DFT results

PET-OMat-S+D3(BJ) (machine-learned potential) run on BiIn3Te4Zn (space group P1) finished: minimum optical phonon frequency ω_min at the Γ point (imaginary modes negative) = 42.93 cm^-1
PBEsol run on C4Ca3Fe4La (space group I4mm), -1.5% biaxial (100) strain at constant perpendicular cell length finished: minimum optical phonon frequency ω_min at the Γ point (imaginary modes negative) = 93.18 cm^-1
PBEsol run on Hf2N6Ti3Zr (space group C2/m), ε = +1.6% along [100], all other strain components zero finished: minimum optical phonon frequency ω_min at the Γ point (imaginary modes negative) = 87.52 cm^-1
PBEsol run on LuO2 (space group C2/m) finished: minimum optical phonon frequency ω_min at the Γ point (imaginary modes negative) = 101.9 cm^-1, mean clamped-ion dielectric constant = 4.338, long-wavelength index of refraction (isotropic average) = 2.083
HSE06 run on V5Ge (space group Cmmm), at 15 GPa finished: minimum optical phonon frequency ω_min at the Γ point (imaginary modes negative) = 151.2 cm^-1
r2SCAN run on Fe3Ge (space group Fm-3m) finished: minimum optical phonon frequency ω_min at the Γ point (imaginary modes negative) = 196.8 cm^-1
r2SCAN run on Al4NP2Sb (space group P3m1) finished: minimum optical phonon frequency ω_min at the Γ point (imaginary modes negative) = 54.39 cm^-1
PBEsol run on ordered ZnSe0.25Te0.75 (space group P-4m2) finished: minimum optical phonon frequency ω_min at the Γ point (imaginary modes negative) = 47.40 cm^-1, lattice thermal conductivity at 300 K, averaged over x, y and z = 11.98 W/(m·K), lattice thermal conductivity perpendicular to the c axis at 300 K = 12.37 W/(m·K), κph ∥ c at 300 K = 11.21 W/(m·K), orientation-averaged phonon thermal conductivity at 300 K for isotopically pure material = 12.37 W/(m·K)
PET-OMat-S (machine-learned potential) run on half-Heusler LuPdBi (space group F-43m) finished: minimum optical phonon frequency ω_min at the Γ point (imaginary modes negative) = 109.4 cm^-1
PBEsol run on MgPRb (space group P4/nmm) finished: minimum optical phonon frequency ω_min at the Γ point (imaginary modes negative) = 73.87 cm^-1, mean clamped-ion dielectric constant = 6.303, long-wavelength index of refraction (isotropic average) = 2.511
rVV10 run on Cl6Cu2Ge (space group R-3) finished: minimum optical phonon frequency ω_min at the Γ point (imaginary modes negative) = 54.55 cm^-1
HSE06 run on Cd2Zn2SeTe3 (space group P-4m2) finished: minimum optical phonon frequency ω_min at the Γ point (imaginary modes negative) = 34.02 cm^-1
Stillinger-Weber (force field) run on Cd2Te3Zn (space group P3m1), biaxial ε∥ = +0.5%, (0001) plane finished: minimum optical phonon frequency ω_min at the Γ point (imaginary modes negative) = 42.97 cm^-1
MACE-MPA-0 (machine-learned potential) run on GeSn3 (space group I-42d) finished: minimum optical phonon frequency ω_min at the Γ point (imaginary modes negative) = 32.29 cm^-1
HSE06 run on BIn2N5Y2 (space group R-3m) finished: minimum optical phonon frequency ω_min at the Γ point (imaginary modes negative) = -547.1 cm^-1
MACE-MPA-0+D3(BJ) (machine-learned potential) run on Be2S4SeZn3 (space group I-4m2) finished: minimum optical phonon frequency ω_min at the Γ point (imaginary modes negative) = 70.58 cm^-1
HISS+SOC run on D022 TaAl3 (space group I4/mmm) finished: minimum optical phonon frequency ω_min at the Γ point (imaginary modes negative) = 170.9 cm^-1
HSE06 run on MoRu2Ni2 (space group I4mm) finished: minimum optical phonon frequency ω_min at the Γ point (imaginary modes negative) = 111.8 cm^-1
PET-OMAD-S (machine-learned potential) run on C8Ge3Mo2Ti3 (space group P3m1), with the lattice vectors of Ti3Mo2Si3C8 finished: minimum optical phonon frequency ω_min at the Γ point (imaginary modes negative) = 30.90 cm^-1
r2SCAN run on AlGeW6 (space group Pm-3) finished: minimum optical phonon frequency ω_min at the Γ point (imaginary modes negative) = 113.6 cm^-1
HSEsol run on Ag2Ni (space group I4/mmm) finished: minimum optical phonon frequency ω_min at the Γ point (imaginary modes negative) = 113.8 cm^-1
CHGNet 0.3.0 (machine-learned potential) run on NiPt (space group R-3m), +2.25% biaxial (10-10) strain at constant perpendicular cell length finished: minimum optical phonon frequency ω_min at the Γ point (imaginary modes negative) = 33.42 cm^-1
r2SCAN run on Cu3Fe2 (space group I4/mmm) finished: minimum optical phonon frequency ω_min at the Γ point (imaginary modes negative) = 108.7 cm^-1
PET-OMAD-S (machine-learned potential) run on InGeTe2 (space group R-3m), +1.5% biaxial strain in the (0001) plane finished: minimum optical phonon frequency ω_min at the Γ point (imaginary modes negative) = 64.36 cm^-1